compound & symmetry & system & theory & remark & result & experimental value \\
\hline
KLi3PbO4 & P-1 & - & DFT (r2SCAN) & - & shear modulus G 37 GPa; E 93 GPa & - \\
Bi$_{2}$BaKO$_{6}$ & I$\bar{4}$2m, no. 121 & - & r2SCAN, from the Fermi surface & - & average plasma frequency ω$_{p}$ 3.84 eV & - \\
potassium chromite (KCrO$_{2}$) & P6$_{3}$/mmc, no. 194 & - & Boltzmann equation in r2SCAN+U & without scattering by spins & κ$_{lat}$ anisotropy ratio (max/min) at 300 K from BTE calculations using r2SCAN with a Hubbard U correction 2.07; lattice thermal conductivity along the least conductive direction at 300 K (r2SCAN+U) 13.7 W/m-K; r2SCAN+U BTE lattice thermal conductivity κ$_{lat}$ at 300 K, averaged over x, y and z 23.53 W/m-K & - \\
SnSb$_{2}$Te$_{4}$ & R$\bar{3}$m, no. 166 & - & phonons at Γ and the response to a field (r2SCAN+rVV10) & - & low-frequency dielectric constant used as input to AMSET 284.7; effective polar phonon energy 17 meV & - \\
FeAl3 & P42/mnm & - & hybrid DFT (HSE06) & - & calculated band-gap energy 0.65 eV & - \\
TaTlCl$_{6}$ & C2/c, no. 15 & - & hybrid DFT (HSE06) & - & calculated band-gap energy 3.79 eV & - \\
Ti3O & P-31c & - & DFT-PBEsol & - & ρ(300 K) for 8 nm × 8 nm wire 72.3 μΩ-cm & - \\
ZrOsGe & P-62m & - & DFT (r2SCAN) & - & density ρ 11.80 g/cm³; formation energy with respect to competing phases 21 meV per atom; cohesive energy of the solid 6.58 eV/atom; total density of states (TDOS) at E$_{F}$ 0.44 per eV per atom & - \\
CdSb4O9 & P2/c & temperature: 300, mass of: Sb, mass: 209.0 & Boltzmann equation in r2SCAN, with Sb's mass set to 209 & - & directionally averaged κ$_{L}$ at 300 K from the r2SCAN phonon BTE with one element's mass altered 2.47 W/m-K; r2SCAN Boltzmann-transport lattice thermal conductivity κ$_{l}$ along the best-conducting direction at 300 K after mass substitution on one element 3.30 W/m-K; lattice thermal conductivity along the least conductive direction at 300 K (BTE, r2SCAN, one element's atomic mass modified) 2.00 W/m-K; ratio of maximum to minimum directional lattice thermal conductivity at 300 K from the Boltzmann transport equation with r2SCAN and an altered atomic mass for one element 1.65; mean phonon thermal conductivity of the isotopically pure crystal at 300 K from the Boltzmann transport equation in r2SCAN, with the mass of one element altered 2.48 W/m-K; r²SCAN BTE mode-averaged phonon linewidth normalized by frequency at 300 K with mass substitution on one element 2.72 % & - \\
BiZr$_{3}$Te & P2$_{1}$/m, no. 11 & - & r2SCAN+rVV10 & - & formation energy per atom -0.68 eV/atom & - \\
DyKS$_{2}$ & R$\bar{3}$m, no. 166 & - & Boltzmann equation in r2SCAN & - & fraction of the phonon thermal conductivity carried by interband tunneling at 300 K (r2SCAN BTE) 1.67 %; r2SCAN Boltzmann-transport lattice thermal conductivity anisotropy (highest/lowest direction) at 300 K 2.19; lattice thermal conductivity along the least conductive direction at 300 K (r2SCAN) 2.58 W/m-K; mean phonon Γ/ω at 300 K (r2SCAN BTE) 1.70 %; average κ$_{L}$ at 300 K (BTE, r2SCAN) 4.63 W/m-K & - \\
ThAl3 & P63/mmc & - & DFT (r2SCAN) & - & shear modulus G 46 GPa; E 117 GPa & - \\
NiTbGe & Pnma, no. 62 & - & DFT (r2SCAN) & - & density ρ 9.08 g/cm³; formation energy with respect to competing phases -34 meV per atom; total density of states (TDOS) at E$_{F}$ 0.59 per eV per atom & - \\
FeNbB & P$\bar{6}$2m, no. 189 & (21$\bar{3}$1) facet & DFT (r2SCAN) & - & γ$_{surf}$ 3.32 J m⁻² & - \\
Ba2In2Se5 & Pbca & - & Boltzmann equation in r2SCAN+rVV10 & - & fraction of the phonon thermal conductivity carried by interband tunneling at 300 K (r2SCAN BTE) 23.26 %; mean phonon Γ/ω at 300 K (r2SCAN BTE) 1.81 % & - \\
Ba$_{3}$Ge$_{2}$B$_{6}$O$_{16}$ & P$\bar{1}$, no. 2 & - & Boltzmann equation in the hybrid HSE06 & - & off-diagonal fraction κ$_{OD}$/κ$_{L}$ at 300 K from phonon Boltzmann transport at the HSE06 level 17.58 %; anisotropy factor κ$_{lat}$(max)/κ$_{lat}$(min) at T = 300 K from the BTE with the HSE06 hybrid functional 2.02; HSE06 Boltzmann-transport lattice thermal conductivity κ$_{l}$ along the poorest-conducting direction at 300 K 1.30 W/m-K; HSE06-BTE average phonon linewidth normalized by frequency at 300 K 2.42 %; orientation-averaged phonon thermal conductivity at 300 K calculated with the HSE06 hybrid functional 2.13 W/m-K & - \\
AlVO4 & P-1 & - & r2SCAN+U & - & bulk modulus K 122 GPa & - \\
GaLa$_{5}$Te$_{4}$ & I4/m, no. 87 & - & r2SCAN+rVV10, for the best-conducting or the mean polarisation & above a zero of ε1 at 0.83 eV that is too damped to count & lowest plasmon excitation energy (polarization-averaged or polarized along the best-conducting direction) 10.69 eV & - \\
CdZn4Se5 & I-4m2 & - & Boltzmann equation in r2SCAN+rVV10 & - & fraction of the phonon thermal conductivity carried by interband tunneling at 300 K (r2SCAN BTE) 2.09 %; r2SCAN Boltzmann-transport lattice thermal conductivity anisotropy (highest/lowest direction) at 300 K 1.62; smallest eigenvalue of the κ$_{L}$ tensor at 300 K (r2SCAN-BTE) 5.03 W/m-K; mean phonon Γ/ω at 300 K (r2SCAN BTE) 1.47 %; average κ$_{L}$ at 300 K (BTE, r2SCAN) 7.09 W/m-K & - \\
Cu3GeS4 & I-42m & - & DFT (r2SCAN) & - & net magnetic moment μ 0.00 μ_B/atom & - \\
NiIrP & Pnma & (201) surface, no spin & DFT (r2SCAN) & - & γ$_{surf}$ 1.42 J m⁻² & - \\
silicon monosulfide (SiS) & Cmc2$_{1}$, no. 36 & - & perturbation theory (r2SCAN) & - & ε$_{∞}$ (AMSET input) 7.1 & - \\
Cu$_{3}$YTe$_{3}$ & R$\bar{3}$, no. 148 & - & hybrid DFT (HSE06) & - & birefringence at 193 nm from the HSE06 band structure 0.062; index of refraction at λ = 193 nm (HSE06) 1.80 & - \\
ZnLa$_{3}$Si$_{3}$ & Imm2, no. 44 & - & DFT (r2SCAN) & - & width of the photon-energy interval showing hyperbolic behaviour 0.00 eV; metric chroma (C*) 5; CIELAB lightness 73.4; CIELAB a* 3; yellowness (b*) 4; minimum principal-axis plasma energy ħω_p,min 0.64 eV & - \\
MgZn3Te4 & I-42m & - & HSEsol & - & ε(0) 9.2 & - \\
AlScCO & P6$_{3}$mc, no. 186 & - & PBEsol, with HSE06's band energies & - & acoustic-phonon resistivity share ρ$_{ac}$/ρ for electrons (nearest 5%) 10 %; momentum relaxation time τ$_{m}$ of electrons 34 fs; mobility of electrons along the most favourable axis, calculated with full matrix elements 130 cm²/Vs; abs(S) at n$_{e}$ = 10¹⁸ cm⁻³ (same model) 510 uV/K; DOS effective mass m*$_{d}$ of electrons with HSE06 band energies 1.84 m₀; μ$_{e}$ ⊥ c (tetragonal, trigonal or hexagonal) 130 cm²/Vs & - \\
MgCdZn2Se4 & I-42m & - & DD-RSH-CAM with spin-orbit coupling & - & calculated band-gap energy 2.95 eV & - \\
Fe$_{3}$W$_{2}$Si & P6$_{3}$/mmc, no. 194 & - & r2SCAN+DMFT at 600 K with a fixed double counting, paramagnetic, from the conductivity under 0.5 eV & - & effective plasma frequency ω$_{p}$ from the DMFT optical spectral weight below 0.5 eV 4.79 eV & - \\
protactinium nitride (PaN) & Fm$\bar{3}$m, no. 225 & (100) facet & DFT (r2SCAN) & - & WF 2.41 eV & - \\
wurtzite gallium phosphide & P6$_{3}$mc, no. 186 & (11$\bar{2}$0) facet & r2SCAN+rVV10 & - & γ$_{surf}$ 0.95 J m⁻² & GaP (F-43m): surface energy = 2.6 J/m² (single crystal, (100) face, indentation bend fracture) \\
ScCd3 & P63/mmc & - & r2SCAN, with independent particles & - & extinction coefficient κ of the film at a wavelength of 365 nm 2.35; n (film, λ = 365 nm) 2.72 & - \\
RuMnSr$_{2}$O$_{6}$ & I4/m, no. 87 & - & PBEsol+DMFT at 600 K, paramagnetic, with an assumed rate for phonons & - & DMFT resistivity at 600 K 3347 μΩ-cm & - \\